We ran HISS on interstitial hydrogen in amorphous indium gallium oxide (In:Ga = 2:1) (EF at the CBM, referenced to ½H2) (remark: a learned potential made the glass; the activation energy is too high, to judge by measurements) and found that its standard deviation over samples of the minimum E_form plus long-range migration barrier, charge state +1 is 0.11 eV.

We ran HSE06 (relaxed in HSE06) on H interstitial in amorphous In-Ga-Zn-O (In:Ga:Zn = 5:1:6) (EF at the CBM, referenced to ½H2) (remark: a learned potential made the glass; the activation energy is too high, to judge by measurements) and found that its standard deviation over samples of the minimum E_form plus long-range migration barrier, charge state +1 is 0.11 eV.

When an O vacancy in amorphous Ga-Zn oxide (Ga:Zn = 1:1) (Fermi level at the conduction band minimum, against ½O2) is calculated with DD-PBE0 (remark: a learned potential made the glass; not checked against measurements), the standard deviation over samples of the minimum E_form plus long-range migration barrier, charge state +2 is 0.22 eV.

When interstitial H in amorphous InGaZnO4 (cooled at 3 K/ps) (Fermi level at the conduction band minimum, against ½H2) is calculated with DD-PBE0 (remark: a learned potential made the glass; the activation energy is too high, to judge by measurements), the standard deviation over samples of the minimum E_form plus long-range migration barrier, charge state +1 is 0.07 eV.

When an O vacancy in amorphous In-Zn oxide (In:Zn = 1:5) (Fermi level at the conduction band minimum, against ½O2) is calculated with DD-PBE0 (remark: a learned potential made the glass; not checked against measurements), the standard deviation over samples of the minimum E_form plus long-range migration barrier, charge state +2 is 0.23 eV.

When O vacancy in amorphous In–Ga–Zn–O with a cation ratio In:Ga:Zn of 5:1:3 (EF at the CBM, referenced to ½O2) is calculated with HISS (remark: a learned potential made the glass; not checked against measurements), the standard deviation over samples of the minimum E_form plus long-range migration barrier, charge state +2 is 0.32 eV.

When H interstitial in amorphous In2O3 (EF at the CBM, referenced to ½H2) is calculated with HISS (remark: a learned potential made the glass; the activation energy is too high, to judge by measurements), the standard deviation over samples of the minimum E_form plus long-range migration barrier, charge state +1 is 0.06 eV.

We ran HISS on H interstitial in amorphous In-Ga-Zn-O (In:Ga:Zn = 1:3:6) (EF at the CBM, referenced to ½H2) (remark: a learned potential made the glass; the activation energy is too high, to judge by measurements) and found that its standard deviation over samples of the minimum E_form plus long-range migration barrier, charge state +1 is 0.12 eV.

When O-site vacancy in 1:1 In:Ga amorphous oxide (cation atomic ratio) (EF at the CBM, referenced to ½O2) is calculated with DD-PBE0 (remark: a learned potential made the glass; not checked against measurements), the standard deviation over samples of the minimum E_form plus long-range migration barrier, charge state +2 is 0.24 eV.

We ran HISS on O vacancy in amorphous In–Ga–Zn–O with a cation ratio In:Ga:Zn of 3:2:1 (EF at the CBM, referenced to ½O2) (remark: a learned potential made the glass; not checked against measurements) and found that its standard deviation over samples of the minimum E_form plus long-range migration barrier, charge state +2 is 0.21 eV.

We ran HSE06 on H interstitial in amorphous In-Ga-Zn-O (In:Ga:Zn = 2:1:1) (EF at the CBM, referenced to ½H2) (remark: a learned potential made the glass; the activation energy is too high, to judge by measurements) and found that its standard deviation over samples of the minimum E_form plus long-range migration barrier, charge state +1 is 0.08 eV.

We ran DD-PBE0 on H interstitial in amorphous In-Ga-Zn-O (In:Ga:Zn = 4:2:3) (EF at the CBM, referenced to ½H2) (remark: a learned potential made the glass; the activation energy is too high, to judge by measurements) and found that its standard deviation over samples of the minimum E_form plus long-range migration barrier, charge state +1 is 0.11 eV.

When O-site vacancy in 1:5 Ga:Zn amorphous oxide (cation atomic ratio) (EF at the CBM, referenced to ½O2) is calculated with DD-PBE0 (remark: a learned potential made the glass; not checked against measurements), the standard deviation over samples of the minimum E_form plus long-range migration barrier, charge state +2 is 0.36 eV.

We ran r²SCAN on interstitial hydrogen in amorphous gallium zinc oxide (Ga:Zn = 5:1) (EF at the CBM, referenced to ½H2) (remark: a learned potential made the glass; the activation energy is too high, to judge by measurements) and found that its standard deviation over samples of the minimum E_form plus long-range migration barrier, charge state +1 is 0.12 eV.

When H interstitial in amorphous In-Ga-Zn-O (In:Ga:Zn = 3:1:1) (EF at the CBM, referenced to ½H2) is calculated with HSE06 (remark: a learned potential made the glass; the activation energy is too high, to judge by measurements), the standard deviation over samples of the minimum E_form plus long-range migration barrier, charge state +1 is 0.13 eV.

When interstitial H in amorphous In-Zn oxide (In:Zn = 1:3) (Fermi level at the conduction band minimum, against ½H2) is calculated with DD-PBE0 (remark: a learned potential made the glass; the activation energy is too high, to judge by measurements), the standard deviation over samples of the minimum E_form plus long-range migration barrier, charge state +1 is 0.12 eV.

When H interstitial in amorphous In-Ga-Zn-O (In:Ga:Zn = 1:3:2) (EF at the CBM, referenced to ½H2) is calculated with DD-PBE0 (remark: a learned potential made the glass; the activation energy is too high, to judge by measurements), the standard deviation over samples of the minimum E_form plus long-range migration barrier, charge state +1 is 0.08 eV.

We ran HISS on O vacancy in amorphous In–Ga–Zn–O with a cation ratio In:Ga:Zn of 2:3:1 (EF at the CBM, referenced to ½O2) (remark: a learned potential made the glass; not checked against measurements) and found that its standard deviation over samples of the minimum E_form plus long-range migration barrier, charge state +2 is 0.24 eV.

When an O vacancy in amorphous In-Ga-Zn oxide (In:Ga:Zn = 2:1:2) (Fermi level at the conduction band minimum, against ½O2) is calculated with r²SCAN (remark: a learned potential made the glass; not checked against measurements), the standard deviation over samples of the minimum E_form plus long-range migration barrier, charge state +2 is 0.12 eV.

We ran DD-PBE0 on interstitial hydrogen in amorphous gallium zinc oxide (Ga:Zn = 2:1) (EF at the CBM, referenced to ½H2) (remark: a learned potential made the glass; the activation energy is too high, to judge by measurements) and found that its standard deviation over samples of the minimum E_form plus long-range migration barrier, charge state +1 is 0.19 eV.